La2Pt4Ge3Bi [P-4m2] | r²SCAN | plasma frequency: 4.35 eV | rms Fermi velocity: 5.30 ×10⁵ m/s | resistivity times mean free path: 14.5 ×10⁻¹⁶ Ω m² | lowest plasma frequency: 3.65 eV | highest plasma frequency: 4.66 eV | resistivity times mean free path along best axis: 12.6 ×10⁻¹⁶ Ω m²
Mg2Th [Fd-3m] | r²SCAN | plasma frequency: 3.68 eV | rms Fermi velocity: 4.07 ×10⁵ m/s | resistivity times mean free path: 15.5 ×10⁻¹⁶ Ω m²